{"formula": "FeB-type TiSi", "sg": "Pnma", "xc": "r²SCAN", "net magnetic moment μ [μB per atom]": 0.0}
{"formula": "Fe8Pt", "sg": "I4/mmm", "case": "(310) surface", "xc": "r²SCAN", "vacuum work function [eV]": 4.1}
{"formula": "tetragonal LaNb2Os2", "sg": "I4/mmm", "xc": "r²SCAN+rVV10", "bulk modulus B0 [GPa]": 171}
{"formula": "(11-20) hexagonal Hf3Te4 surface", "sg": "P63/m", "xc": "r²SCAN", "surface formation energy [J/m2]": 0.6}
{"formula": "rhombohedral ScI3", "sg": "R-3", "xc": "r²SCAN+rVV10", "ΔHf [eV atom⁻¹]": -1.4, "measured": "formation enthalpy = -531.7 kJ/mol (298 K)"}
{"formula": "Cu2GaBS4", "sg": "I-4", "xc": "r²SCAN+rVV10", "G [GPa]": 50, "tensile modulus [GPa]": 130}
{"formula": "monoclinic MgBe2H6", "sg": "C2/c", "xc": "r²SCAN+rVV10", "remark": "the crystal is unstable", "energy cost of H2 loss [eV per molecule]": 0.21}
{"formula": "monoclinic AgBr2Cl", "sg": "P21/m", "xc": "r²SCAN", "net magnetic moment μ [μB per atom]": 0.0}
{"formula": "CuInSnS4", "sg": "Imma", "xc": "r²SCAN+rVV10", "average volume per atom [Å³/atom]": 21}
{"formula": "hexagonal Ba3Sb2P", "sg": "P-62m", "xc": "HSE06", "calculated band gap Eg [eV]": 0.8}
{"formula": "monoclinic SiSeS", "sg": "P21/c", "xc": "r²SCAN+rVV10", "G [GPa]": 9, "tensile modulus [GPa]": 24}
{"formula": "monoclinic VTe2", "sg": "C2/m", "xc": "r²SCAN+rVV10", "remark": "the magnetic order is undecided", "maximum local magnetic moment [μ_B]": 1.55, "volume magnetization μ0M [T]": 0.20, "magnitude of the spin polarisation of the Fermi-level density of states [%]": 57, "energy gain of the FM state over the most stable alternative spin configuration [meV per magnetic atom]": 2.4}